DFT results

According to r²SCAN, Nb₂EuSi₂C in P4/mmm, tetragonal has a site magnetic moment (max.) of 6.63 μ_B, a magnetization of 0.74 T, a modulus of the electron spin polarization P(E_F) of 43 % and an energy gain of the FM state over the most stable alternative spin configuration of 8 meV per magnetic atom.
At the r²SCAN level, RbCrH₃ (rubidium chromium hydride) in P6₃/mmc, hexagonal shows a site magnetic moment (max.) of 2.82 μ_B, a magnetization of 0.00 T, a modulus of the electron spin polarization P(E_F) of 0.0 % and an energy gain of the FM state over the most stable alternative spin configuration of -4 meV per magnetic atom.
At the PBE+U level, VReCl₆ (vanadium rhenium chloride) in Pnnm, orthorhombic shows a site magnetic moment (max.) of 2.26 μ_B, a magnetization of 0.00 T and an energy gain of the FM state over the most stable alternative spin configuration of -139 meV per magnetic atom.
At the PBE level, intermetallic FeNi₂Ir in P4/mmm, tetragonal shows a site magnetic moment (max.) of 2.89 μ_B, a magnetization of 1.13 T, a modulus of the electron spin polarization P(E_F) of 10 % and an energy gain of the FM state over the most stable alternative spin configuration of 12 meV per magnetic atom.
According to r2SCAN+U+rVV10, Mn₂GeO₅ in C2/c, monoclinic has a site magnetic moment (max.) of 3.24 μ_B, a magnetization of 0.00 T and an energy gain of the FM state over the most stable alternative spin configuration of -21 meV per magnetic atom.
According to r2SCAN+U, LiGdTi2O6 in Pmc21 has a site magnetic moment (max.) of 6.86 μ_B, a magnetization of 0.00 T and an energy gain of the FM state over the most stable alternative spin configuration of -1 meV per magnetic atom.
According to r²SCAN, Ce₂FeReN₆ (cerium iron rhenium nitride) in P2₁/c, monoclinic has a site magnetic moment (max.) of 2.05 μ_B, a magnetization of 0.23 T, a modulus of the electron spin polarization P(E_F) of 23 % and an energy gain of the FM state over the most stable alternative spin configuration of 8 meV per magnetic atom.
At the r2SCAN+rVV10 level, CsYCuSe3 in Cmcm (remark: the magnetic order is undecided) shows a site magnetic moment (max.) of 0.19 μ_B, a magnetization of 0.00 T, a modulus of the electron spin polarization P(E_F) of 0.0 % and an energy gain of the FM state over the most stable alternative spin configuration of -2 meV per magnetic atom.
At the r²SCAN level, CuPdF6 in P-1 shows a site magnetic moment (max.) of 0.80 μ_B and a magnetization of 0.12 T.
At the r²SCAN level, FeTiF₆ (iron titanium fluoride) in R-3, rhombohedral shows a site magnetic moment (max.) of 3.57 μ_B, a magnetization of 0.43 T and an energy gain of the FM state over the most stable alternative spin configuration of 13 meV per magnetic atom.
According to r2SCAN+U+rVV10, ZrTi₂Cl₆ (zirconium titanium chloride) in C2/m, monoclinic has a site magnetic moment (max.) of 1.50 μ_B and a magnetization of 0.00 T.
At the r2SCAN+rVV10 level, MnBr₂ (manganese bromide) in R-3m, rhombohedral shows a site magnetic moment (max.) of 4.49 μ_B, a magnetization of 0.00 T and an energy gain of the FM state over the most stable alternative spin configuration of -4 meV per magnetic atom. Measurements on MnBr2 (CdI2 type, P-3m1) find an ordered moment of 5 μB (for Mn).